Relaxed structures from a DFT study of N on O's site next to Sc on Hf's site in HfZrO4 (Pc)

They can include metastable forms and reference structures, such as a clean host or a free molecule. Learned potentials proposed many of the starting structures, and made any amorphous part.

A periodic cell (Hf23NO95ScZr24, charge +2), relaxed in HSE06:
144
Lattice="-5.2703 -10.0914 5.0721 -5.2277 5.0457 -10.1443 5.2845 -5.0457 -10.1443" pbc="T T T"
Zr -0.092 -1.157 -17.729
O -1.377 -4.842 -16.491
O -1.377 0.189 -16.455
O -0.675 -2.153 -15.936
Hf 0.224 -3.827 -15.258
Hf -2.422 -6.209 -15.218
Hf -2.431 -1.176 -15.209
O -1.174 -4.82 -14.015
O -3.793 -0.167 -13.953
O -3.791 -5.221 -13.949
O -1.165 0.164 -13.935
O 0.726 -2.901 -13.404
O -4.513 -2.841 -13.447
O -1.902 -2.17 -13.406
O -4.447 -7.912 -13.343
O -1.839 -7.184 -13.345
Zr -0.067 -6.097 -12.831
Zr -2.671 -8.932 -12.73
Zr -5.364 -6.216 -12.677
Zr 2.522 -3.871 -12.663
Zr -2.766 -3.849 -12.686
Zr -0.138 -1.232 -12.65
Zr -2.763 1.184 -12.659
O -1.294 -4.898 -11.475
O -3.979 -10.128 -11.386
O -1.31 -9.904 -11.41
O 1.239 -5.27 -11.416
O -4.053 -5.159 -11.429
O 3.874 -4.87 -11.386
O -4.017 -0.194 -11.403
O -1.388 0.175 -11.401
O 1.937 -2.875 -10.866
O -5.953 -2.187 -10.893
O -0.697 -2.201 -10.855
O -3.345 2.196 -10.876
O -5.806 -7.24 -10.833
O -3.297 -2.886 -10.842
O -2.76 -7.876 -10.68
Hf -2.397 -11.268 -10.136
Hf 0.249 -9.075 -10.062
Hf 2.823 -6.236 -10.138
Sc -2.539 -5.851 -10.148
Hf 0.207 -3.881 -10.146
Hf -5.093 -3.847 -10.117
Hf -2.439 -1.174 -10.131
Hf -5.067 1.17 -10.139
Hf -5.108 -8.957 -10.048
N -1.499 -7.639 -10.028
O -3.816 -10.316 -8.856
O 1.449 -5.224 -8.882
O -6.453 -4.866 -8.864
O 4.086 -4.867 -8.86
O -1.186 -4.84 -8.863
O -3.811 -0.158 -8.883
O -6.449 0.181 -8.884
O -1.179 0.189 -8.88
O -1.18 -9.998 -8.815
O -3.868 -5.159 -8.811
O -1.853 -7.379 -8.66
O 0.712 -7.901 -8.357
O -1.911 -12.308 -8.34
O -4.495 -7.926 -8.324
O -7.133 -7.25 -8.347
O 3.352 -7.215 -8.334
O 0.739 -2.861 -8.343
O -4.541 -2.818 -8.335
O -7.163 -2.184 -8.332
O -1.912 -2.154 -8.318
O -4.543 2.196 -8.338
Zr -2.8 -9.013 -7.555
Zr 2.489 -8.891 -7.594
Zr -5.387 -6.225 -7.594
Zr -0.1 -6.186 -7.606
Zr -8.021 -3.873 -7.601
Zr 2.497 -3.86 -7.597
Zr -2.78 -3.822 -7.571
Zr -5.401 -1.158 -7.597
Zr -0.131 -1.176 -7.612
Zr -2.762 1.191 -7.618
Zr -0.137 -11.336 -7.546
O -4.03 -10.296 -6.321
O 1.223 -10.269 -6.322
O -1.417 -9.954 -6.297
O -9.286 -5.235 -6.321
O -4.027 -5.227 -6.301
O 1.222 -5.227 -6.337
O -6.647 -4.861 -6.326
O -1.403 -4.882 -6.341
O -4.013 -0.156 -6.343
O -1.387 0.201 -6.334
O -0.769 -7.282 -5.925
O -0.704 -12.307 -5.754
O -3.345 -7.897 -5.846
O 1.903 -7.886 -5.808
O -5.971 -7.242 -5.794
O -8.585 -2.859 -5.77
O 1.953 -2.867 -5.785
O -3.344 -2.844 -5.779
O -5.959 -2.157 -5.765
O -0.706 -2.193 -5.804
O -3.348 2.247 -5.828
Hf -5.078 -8.918 -5.069
Hf 0.165 -8.91 -5.076
Hf -7.697 -6.233 -5.079
Hf -2.457 -6.217 -5.068
Hf -5.074 -3.854 -5.063
Hf 0.185 -3.857 -5.06
Hf -2.416 -1.169 -5.088
Hf 0.205 -13.98 -5.038
Hf -2.448 -11.295 -5.027
O -3.818 -10.27 -3.801
O -1.19 -9.909 -3.794
O -9.065 -5.239 -3.796
O -3.827 -5.201 -3.791
O -6.457 -4.853 -3.804
O -1.199 -4.866 -3.82
O -3.824 -0.168 -3.84
O -1.192 0.166 -3.802
O -4.53 -7.913 -3.282
O -7.163 -7.213 -3.268
O -1.909 -7.236 -3.299
O 0.702 -2.867 -3.265
O -1.937 -2.175 -3.271
O -1.894 -12.275 -3.234
O -4.577 -2.847 -3.238
Zr -2.77 -8.918 -2.524
Zr -5.388 -6.245 -2.537
Zr -0.16 -6.211 -2.546
Zr -2.801 -3.847 -2.521
Zr -0.16 -1.187 -2.524
O -4.036 -10.289 -1.259
O -3.99 -5.289 -1.251
O -1.418 -4.848 -1.264
O -1.417 -9.935 -1.249
O -3.338 -7.927 -0.714
O -5.964 -7.234 -0.716
O -3.528 -2.814 -0.731
O -0.785 -2.223 -0.74
Hf -2.444 -11.273 0.016
Hf -5.074 -8.932 0.002
Hf -2.437 -6.243 -0.003
O -3.829 -10.293 1.267
O -3.842 -5.25 1.285
O -4.565 -7.942 1.822

A periodic cell (Hf23NO95ScZr24, charge +1, net moment 1 μB), relaxed in HSE06:
144
Lattice="-5.2703 -10.0914 5.0721 -5.2277 5.0457 -10.1443 5.2845 -5.0457 -10.1443" pbc="T T T"
Zr -0.103 -1.171 -17.716
O -1.361 -4.855 -16.481
O -1.378 0.16 -16.458
O -0.662 -2.181 -15.912
Hf -2.398 -6.228 -15.232
Hf 0.217 -3.876 -15.201
Hf -2.418 -1.181 -15.204
O -3.782 -5.201 -13.992
O -1.163 -4.892 -13.951
O -3.802 -0.178 -13.945
O -1.215 0.097 -13.865
O -4.459 -7.905 -13.495
O -1.899 -7.235 -13.416
O -4.513 -2.859 -13.435
O 0.723 -2.907 -13.372
O -1.882 -2.206 -13.404
Zr -2.748 -8.969 -12.761
Zr -5.282 -6.165 -12.823
Zr -0.129 -6.238 -12.678
Zr 2.505 -3.871 -12.677
Zr -2.742 -3.844 -12.677
Zr -2.744 1.158 -12.673
Zr -0.119 -1.222 -12.611
O -3.943 -10.275 -11.413
O -1.394 -9.867 -11.411
O -3.972 -5.161 -11.442
O 1.245 -5.247 -11.392
O 3.867 -4.868 -11.393
O -1.34 -4.82 -11.402
O -4.02 -0.186 -11.4
O -1.385 0.185 -11.365
N -5.013 -7.411 -11.023
O -3.673 -7.697 -10.894
O -0.824 -7.27 -10.886
O 1.949 -2.851 -10.859
O -3.317 -2.839 -10.855
O -5.981 -2.252 -10.909
O -3.33 2.19 -10.89
O -0.687 -2.182 -10.818
Hf -2.43 -11.26 -10.147
Hf 0.184 -8.919 -10.145
Hf 2.824 -6.228 -10.129
Hf -2.372 -6.098 -10.113
Hf -5.052 -3.876 -10.14
Hf 0.243 -3.856 -10.133
Hf -2.431 -1.168 -10.115
Hf -5.057 1.175 -10.134
Sc -5.082 -9.192 -9.955
O -1.192 -9.91 -8.884
O -3.822 -5.23 -8.879
O 1.452 -5.225 -8.869
O -6.454 -4.869 -8.886
O 4.09 -4.867 -8.868
O -1.183 -4.844 -8.881
O -3.808 -0.171 -8.868
O -6.435 0.174 -8.885
O -1.172 0.187 -8.852
O -3.789 -10.353 -8.813
O -1.89 -12.297 -8.351
O -7.114 -7.263 -8.422
O -1.913 -7.212 -8.369
O 0.711 -7.905 -8.349
O 3.356 -7.227 -8.337
O -4.539 -2.866 -8.349
O 0.751 -2.86 -8.322
O -7.16 -2.164 -8.34
O -1.909 -2.167 -8.303
O -4.534 2.185 -8.334
O -4.532 -7.966 -8.239
Zr -0.149 -11.267 -7.606
Zr -2.78 -8.894 -7.584
Zr 2.49 -8.911 -7.617
Zr -5.385 -6.262 -7.605
Zr -0.131 -6.221 -7.595
Zr 2.526 -3.864 -7.602
Zr -8.013 -3.832 -7.585
Zr -2.778 -3.848 -7.582
Zr -5.388 -1.172 -7.605
Zr -0.135 -1.178 -7.594
Zr -2.769 1.191 -7.59
O -4.017 -10.281 -6.285
O 1.239 -10.272 -6.35
O -1.391 -9.909 -6.333
O -9.284 -5.236 -6.339
O -4.023 -5.233 -6.334
O 1.231 -5.202 -6.328
O -6.652 -4.878 -6.34
O -1.395 -4.852 -6.337
O -4.024 -0.188 -6.326
O -1.404 0.192 -6.315
O -0.701 -12.266 -5.787
O -3.321 -7.905 -5.757
O 1.918 -7.889 -5.823
O -5.965 -7.242 -5.791
O -0.711 -7.22 -5.813
O -8.583 -2.86 -5.813
O -3.336 -2.857 -5.791
O 2.048 -2.834 -5.794
O -5.965 -2.199 -5.811
O -0.676 -2.183 -5.781
O -3.331 2.179 -5.776
Hf 0.178 -13.966 -5.09
Hf -2.435 -11.254 -5.052
Hf 0.189 -8.891 -5.107
Hf -7.701 -6.239 -5.091
Hf -2.444 -6.212 -5.065
Hf -5.071 -3.875 -5.078
Hf 0.199 -3.868 -5.065
Hf -2.438 -1.173 -5.065
Hf -5.063 -8.917 -5.049
O -3.806 -10.276 -3.763
O -1.207 -9.844 -3.824
O -9.081 -5.241 -3.828
O -3.831 -5.224 -3.808
O -6.47 -4.86 -3.817
O -1.184 -4.856 -3.813
O -3.819 -0.196 -3.801
O -1.197 0.168 -3.792
O -7.175 -7.218 -3.268
O -1.932 -7.21 -3.254
O -4.56 -2.876 -3.269
O 0.747 -2.836 -3.297
O -1.922 -2.191 -3.265
O -1.844 -12.269 -3.241
O -4.534 -7.92 -3.237
Zr -2.765 -8.913 -2.504
Zr -5.408 -6.23 -2.541
Zr -0.158 -6.235 -2.537
Zr -2.79 -3.867 -2.526
Zr -0.173 -1.197 -2.514
O -1.389 -10.129 -1.254
O -4.047 -5.238 -1.262
O -1.418 -4.877 -1.259
O -4.068 -10.254 -1.228
O -3.336 -7.932 -0.695
O -5.976 -7.211 -0.735
O -3.393 -2.843 -0.734
O -0.742 -2.209 -0.734
Hf -5.121 -8.885 0.016
Hf -2.464 -6.223 0.001
Hf -2.582 -11.195 0.088
O -3.866 -10.244 1.293
O -3.844 -5.217 1.251
O -4.562 -7.901 1.811

A periodic cell (Hf23NO95ScZr24), relaxed in HSE06:
144
Lattice="-5.2703 -10.0914 5.0721 -5.2277 5.0457 -10.1443 5.2845 -5.0457 -10.1443" pbc="T T T"
Zr -0.093 -1.221 -17.742
O -1.373 -4.856 -16.466
O -1.365 0.052 -16.512
O -0.678 -2.231 -15.927
Hf -2.411 -6.211 -15.205
Hf 0.223 -3.891 -15.21
Hf -2.419 -1.18 -15.198
O -3.776 -5.195 -13.964
O -1.15 -4.875 -13.934
O -3.822 -0.189 -13.948
O -1.186 0.177 -13.947
O -4.503 -7.89 -13.446
O -1.891 -7.222 -13.407
O -4.522 -2.874 -13.402
O 0.731 -2.885 -13.404
O -1.896 -2.189 -13.408
Zr -2.77 -8.901 -12.68
Zr -5.45 -6.237 -12.669
Zr -0.127 -6.232 -12.663
Zr -2.752 -3.879 -12.665
Zr 2.506 -3.86 -12.677
Zr -0.127 -1.199 -12.668
Zr -2.745 1.212 -12.674
O -4.002 -10.294 -11.405
O -1.4 -9.897 -11.4
O -4.021 -5.26 -11.397
O 1.238 -5.228 -11.397
O -1.387 -4.861 -11.381
O 3.873 -4.871 -11.413
O -4.01 -0.175 -11.403
O -1.38 0.182 -11.402
N -6.292 -7.439 -10.981
O -3.437 -7.858 -10.882
O -0.736 -7.253 -10.876
O -3.32 -2.855 -10.872
O 1.931 -2.858 -10.882
O -0.683 -2.193 -10.855
O -3.33 2.193 -10.864
O -5.931 -2.156 -10.825
Hf 2.837 -6.237 -10.161
Hf -2.428 -11.28 -10.15
Hf -5.067 -8.973 -10.139
Hf 0.183 -8.914 -10.139
Hf -2.438 -6.22 -10.131
Hf -5.048 -3.871 -10.143
Hf 0.216 -3.869 -10.117
Hf -2.421 -1.176 -10.135
Hf -5.058 1.166 -10.14
O -3.816 -10.304 -8.872
O -1.194 -9.906 -8.886
O 1.468 -5.255 -8.877
O -3.803 -5.219 -8.874
O -1.161 -4.867 -8.851
O 4.102 -4.884 -8.894
O -3.798 -0.191 -8.877
O -6.432 0.185 -8.87
O -1.175 0.18 -8.875
O -6.41 -4.803 -8.835
O -4.54 -7.919 -8.358
O 3.366 -7.24 -8.369
O -1.909 -12.27 -8.35
O 0.711 -7.896 -8.341
O -1.899 -7.216 -8.328
O -4.515 -2.855 -8.324
O 0.793 -2.867 -8.309
O -7.168 -2.152 -8.318
O -1.876 -2.189 -8.333
O -4.528 2.149 -8.335
O -7.169 -7.172 -8.206
Zr 2.61 -3.893 -7.688
Zr -0.136 -11.257 -7.616
Zr -2.779 -8.907 -7.622
Zr 2.491 -8.902 -7.607
Zr -5.414 -6.237 -7.592
Zr -0.12 -6.212 -7.574
Zr -2.77 -3.862 -7.599
Zr -8.021 -3.838 -7.579
Zr -5.392 -1.182 -7.602
Zr -0.102 -1.182 -7.611
Zr -2.756 1.167 -7.6
O -4.027 -10.273 -6.344
O 1.234 -10.256 -6.335
O -1.389 -9.875 -6.344
O -9.285 -5.218 -6.311
O -4.035 -5.228 -6.322
O 1.231 -5.02 -6.319
O -1.432 -4.879 -6.302
O -6.656 -4.85 -6.308
O -4.015 -0.197 -6.33
O -1.39 0.154 -6.33
O -0.707 -12.278 -5.857
O 2.757 -2.72 -5.925
O -3.334 -7.912 -5.81
O 1.885 -7.84 -5.841
O -0.69 -7.2 -5.765
O -3.3 -2.862 -5.781
O -8.592 -2.839 -5.793
O -5.952 -2.186 -5.789
O -0.575 -2.214 -5.795
O -3.332 2.174 -5.796
O -5.946 -7.222 -5.748
Hf 0.19 -13.934 -5.074
Hf -2.439 -11.253 -5.113
Hf -5.074 -8.921 -5.064
Hf 0.185 -8.915 -5.066
Hf -2.478 -6.251 -5.057
Hf -7.698 -6.219 -5.066
Hf -5.074 -3.872 -5.066
Hf -2.421 -1.18 -5.064
Hf 0.062 -3.945 -4.981
O -3.815 -10.277 -3.816
O -1.198 -9.922 -3.82
O -9.074 -5.224 -3.796
O -3.828 -5.225 -3.795
O -6.451 -4.859 -3.796
O -1.225 -4.895 -3.771
O -3.796 -0.2 -3.804
O -1.189 0.175 -3.805
O -1.877 -12.297 -3.415
O 0.757 -2.837 -3.353
O -4.546 -7.91 -3.271
O -7.188 -7.223 -3.254
O -1.924 -7.235 -3.25
O -4.546 -2.863 -3.263
O -1.878 -2.216 -3.295
Zr -2.783 -8.924 -2.515
Zr -0.151 -6.262 -2.493
Zr -5.419 -6.232 -2.533
Zr -2.804 -3.862 -2.516
Zr -0.129 -1.166 -2.539
O -4.043 -10.249 -1.264
O -1.354 -9.826 -1.268
O -4.056 -5.225 -1.254
O -1.425 -4.859 -1.252
O -0.719 -2.206 -0.752
O -3.342 -7.893 -0.715
O -5.982 -7.238 -0.733
O -3.373 -2.844 -0.739
Hf -5.076 -8.913 0.007
Hf -2.462 -6.215 0.016
Sc -2.432 -11.048 0.117
O -3.868 -10.204 1.317
O -3.835 -5.196 1.263
O -4.554 -7.867 1.79

A periodic cell (Hf23NO95ScZr24, charge +2), relaxed in DD-r2SCAN (20.5% exact exchange):
144
Lattice="-5.2573 -10.0683 5.0593 -5.2122 5.0342 -10.1186 5.2723 -5.0342 -10.1186" pbc="T T T"
Zr -0.088 -1.154 -17.683
O -1.361 -4.825 -16.447
O -1.36 0.194 -16.413
O -0.667 -2.144 -15.881
Hf -2.413 -6.192 -15.179
Hf 0.226 -3.822 -15.217
Hf -2.42 -1.168 -15.171
O -1.176 -4.803 -13.977
O -3.786 -5.214 -13.918
O -3.786 -0.173 -13.92
O -1.162 0.175 -13.904
O 0.719 -2.902 -13.36
O -4.505 -2.843 -13.404
O -1.901 -2.152 -13.362
O -4.444 -7.905 -13.299
O -1.842 -7.157 -13.3
Zr -0.065 -6.087 -12.794
Zr -2.664 -8.911 -12.697
Zr -2.754 -3.84 -12.655
Zr -5.347 -6.2 -12.646
Zr 2.519 -3.863 -12.632
Zr -0.132 -1.224 -12.619
Zr -2.751 1.181 -12.628
O -3.958 -10.113 -11.355
O -1.298 -9.876 -11.381
O 1.246 -5.259 -11.386
O -4.036 -5.146 -11.402
O -1.283 -4.882 -11.442
O 3.876 -4.853 -11.357
O -3.995 -0.196 -11.374
O -1.373 0.18 -11.372
O -5.931 -2.176 -10.852
O -5.787 -7.216 -10.792
O -3.282 -2.882 -10.801
O 1.938 -2.872 -10.825
O -0.689 -2.19 -10.815
O -3.329 2.188 -10.835
O -2.765 -7.866 -10.643
Hf -2.39 -11.24 -10.11
Hf 2.818 -6.217 -10.112
Sc -2.534 -5.836 -10.124
Hf 0.208 -3.871 -10.119
Hf -5.078 -3.839 -10.092
Hf -2.43 -1.168 -10.106
Hf -5.051 1.166 -10.113
Hf 0.249 -9.056 -10.039
Hf -5.086 -8.934 -10.026
N -1.495 -7.62 -10.004
O 1.439 -5.218 -8.862
O -3.807 -0.165 -8.863
O -6.438 0.19 -8.863
O -1.181 0.197 -8.861
O -3.807 -10.295 -8.836
O -1.179 -9.968 -8.795
O -3.862 -5.153 -8.792
O -6.441 -4.846 -8.844
O -1.188 -4.82 -8.843
O 4.069 -4.847 -8.841
O -1.845 -7.351 -8.632
O -1.911 -12.268 -8.307
O -4.484 -7.914 -8.294
O 0.705 -7.893 -8.328
O -7.119 -7.22 -8.315
O 3.338 -7.186 -8.302
O 0.73 -2.865 -8.31
O -4.536 -2.823 -8.302
O -7.15 -2.166 -8.299
O -1.913 -2.136 -8.287
O -4.537 2.18 -8.306
Zr 2.486 -8.871 -7.575
Zr -5.37 -6.208 -7.575
Zr -0.098 -6.171 -7.588
Zr -7.996 -3.865 -7.582
Zr 2.493 -3.852 -7.578
Zr -2.77 -3.813 -7.552
Zr -5.383 -1.152 -7.577
Zr -0.127 -1.171 -7.593
Zr -2.752 1.188 -7.599
Zr -0.134 -11.308 -7.527
Zr -2.785 -8.99 -7.537
O -4.008 -10.275 -6.304
O 1.231 -10.247 -6.306
O -1.402 -9.927 -6.28
O -9.251 -5.225 -6.305
O -4.006 -5.217 -6.285
O 1.229 -5.218 -6.321
O -1.389 -4.867 -6.324
O -6.619 -4.844 -6.309
O -3.993 -0.159 -6.325
O -1.373 0.205 -6.318
O -0.764 -7.262 -5.9
O -3.332 -7.88 -5.819
O 1.902 -7.869 -5.781
O -5.95 -7.22 -5.766
O 1.953 -2.863 -5.757
O -3.329 -2.841 -5.751
O -0.699 -2.183 -5.777
O -3.334 2.237 -5.8
O -0.697 -12.273 -5.725
O -8.557 -2.855 -5.742
O -5.937 -2.146 -5.735
Hf -5.063 -8.899 -5.056
Hf 0.167 -8.891 -5.064
Hf -7.675 -6.216 -5.065
Hf -2.449 -6.199 -5.054
Hf -5.06 -3.847 -5.051
Hf -2.41 -1.162 -5.075
Hf 0.204 -13.949 -5.027
Hf -2.44 -11.265 -5.015
Hf 0.186 -3.85 -5.048
O -3.814 -10.252 -3.794
O -1.193 -9.877 -3.787
O -9.048 -5.233 -3.788
O -3.822 -5.196 -3.784
O -6.445 -4.836 -3.799
O -1.201 -4.846 -3.811
O -3.819 -0.172 -3.833
O -1.195 0.174 -3.796
O -4.524 -7.904 -3.263
O -1.91 -7.208 -3.28
O -1.939 -2.157 -3.252
O -1.899 -12.233 -3.214
O -7.151 -7.184 -3.249
O -4.572 -2.852 -3.22
O 0.693 -2.87 -3.246
Zr -2.761 -8.897 -2.517
Zr -5.372 -6.228 -2.531
Zr -0.157 -6.193 -2.538
Zr -2.79 -3.839 -2.516
Zr -0.157 -1.182 -2.519
O -4.016 -10.268 -1.255
O -1.406 -4.833 -1.26
O -1.406 -9.906 -1.245
O -3.972 -5.277 -1.248
O -3.325 -7.91 -0.698
O -5.944 -7.213 -0.701
O -3.517 -2.808 -0.718
O -0.779 -2.213 -0.726
Hf -2.437 -11.244 0.015
Hf -5.061 -8.912 0.002
Hf -2.43 -6.225 -0.001
O -3.825 -10.276 1.262
O -3.839 -5.246 1.279
O -4.561 -7.934 1.828

A periodic cell (Hf23NO95ScZr24, charge +1, net moment 1 μB), relaxed in DD-r2SCAN (20.5% exact exchange):
144
Lattice="-5.2573 -10.0683 5.0593 -5.2122 5.0342 -10.1186 5.2723 -5.0342 -10.1186" pbc="T T T"
Zr -0.095 -1.169 -17.671
O -1.343 -4.841 -16.437
O -1.361 0.163 -16.414
O -0.651 -2.173 -15.857
Hf -2.387 -6.212 -15.193
Hf 0.222 -3.87 -15.162
Hf -2.407 -1.177 -15.164
O -3.771 -5.195 -13.96
O -1.161 -4.874 -13.917
O -3.793 -0.187 -13.911
O -1.213 0.101 -13.831
O -4.453 -7.898 -13.448
O -1.899 -7.207 -13.37
O -4.504 -2.864 -13.39
O -1.88 -2.19 -13.357
O 0.719 -2.912 -13.326
Zr -5.265 -6.151 -12.789
Zr -2.738 -8.946 -12.721
Zr -0.123 -6.224 -12.645
Zr 2.504 -3.866 -12.643
Zr -2.727 -3.839 -12.646
Zr -0.112 -1.22 -12.577
Zr -2.73 1.153 -12.638
O -3.922 -10.256 -11.379
O -1.378 -9.845 -11.379
O -3.95 -5.154 -11.412
O 1.254 -5.24 -11.361
O 3.869 -4.855 -11.363
O -1.325 -4.809 -11.371
O -3.996 -0.191 -11.368
O -1.368 0.185 -11.334
N -5.007 -7.383 -10.977
O -3.662 -7.682 -10.857
O -5.957 -2.244 -10.868
O -0.817 -7.256 -10.847
O -3.301 -2.839 -10.812
O 1.952 -2.85 -10.817
O -0.677 -2.175 -10.775
O -3.313 2.18 -10.846
Hf -2.418 -11.236 -10.118
Hf 0.187 -8.904 -10.117
Hf 2.821 -6.213 -10.102
Hf -2.366 -6.086 -10.089
Hf -5.035 -3.872 -10.114
Hf 0.245 -3.852 -10.105
Hf -2.421 -1.165 -10.088
Hf -5.039 1.168 -10.107
Sc -5.064 -9.176 -9.93
O -1.192 -9.882 -8.861
O -3.816 -5.229 -8.859
O -6.439 -4.852 -8.863
O -1.185 -4.827 -8.86
O -6.421 0.179 -8.864
O -3.78 -10.34 -8.791
O 1.444 -5.223 -8.847
O 4.076 -4.85 -8.847
O -3.801 -0.179 -8.847
O -1.172 0.192 -8.83
O -7.097 -7.238 -8.389
O -1.887 -12.261 -8.316
O 0.706 -7.9 -8.316
O -1.912 -7.188 -8.337
O 3.344 -7.201 -8.304
O -4.531 -2.873 -8.316
O 0.744 -2.867 -8.288
O -1.908 -2.152 -8.269
O -7.144 -2.15 -8.306
O -4.526 2.168 -8.3
O -4.523 -7.962 -8.206
Zr -0.142 -11.242 -7.585
Zr -2.766 -8.878 -7.562
Zr 2.488 -8.893 -7.597
Zr -5.365 -6.249 -7.582
Zr -0.127 -6.207 -7.575
Zr 2.523 -3.859 -7.582
Zr -7.986 -3.828 -7.565
Zr -2.765 -3.842 -7.563
Zr -5.368 -1.17 -7.584
Zr -0.129 -1.176 -7.573
Zr -2.756 1.185 -7.569
O -3.994 -10.262 -6.267
O 1.249 -10.254 -6.332
O -1.375 -9.884 -6.314
O -9.247 -5.229 -6.32
O -3.999 -5.227 -6.316
O 1.24 -5.197 -6.31
O -6.622 -4.865 -6.322
O -1.379 -4.839 -6.319
O -4.001 -0.193 -6.308
O -1.388 0.193 -6.297
O -0.691 -12.236 -5.756
O 1.921 -7.877 -5.794
O -5.943 -7.223 -5.76
O -0.702 -7.201 -5.784
O -8.553 -2.859 -5.783
O -3.319 -2.857 -5.762
O 2.047 -2.834 -5.765
O -5.941 -2.191 -5.782
O -0.667 -2.176 -5.751
O -3.305 -7.892 -5.729
O -3.315 2.168 -5.746
Hf 0.182 -13.938 -5.075
Hf 0.193 -8.874 -5.093
Hf -7.678 -6.222 -5.074
Hf -2.434 -6.197 -5.05
Hf -5.054 -3.871 -5.064
Hf 0.203 -3.863 -5.051
Hf -2.429 -1.171 -5.051
Hf -2.426 -11.228 -5.038
Hf -5.046 -8.901 -5.034
O -3.799 -10.261 -3.755
O -1.207 -9.817 -3.814
O -9.061 -5.236 -3.816
O -3.825 -5.221 -3.799
O -6.456 -4.843 -3.808
O -1.185 -4.838 -3.804
O -3.813 -0.205 -3.793
O -1.197 0.173 -3.784
O 0.741 -2.843 -3.275
O -1.846 -12.232 -3.221
O -4.527 -7.914 -3.216
O -7.161 -7.192 -3.247
O -1.931 -7.184 -3.235
O -4.553 -2.882 -3.249
O -1.922 -2.177 -3.245
Zr -2.754 -8.895 -2.496
Zr -5.39 -6.215 -2.533
Zr -0.153 -6.22 -2.53
Zr -2.778 -3.861 -2.519
Zr -0.168 -1.195 -2.507
O -4.025 -5.231 -1.256
O -1.403 -4.863 -1.254
O -4.046 -10.236 -1.223
O -1.374 -10.1 -1.246
O -3.32 -7.919 -0.678
O -5.952 -7.193 -0.717
O -3.378 -2.841 -0.717
O -0.734 -2.202 -0.717
Hf -5.104 -8.87 0.018
Hf -2.455 -6.208 0.003
Hf -2.57 -11.171 0.087
O -3.839 -5.216 1.247
O -3.859 -10.232 1.288
O -4.555 -7.898 1.82
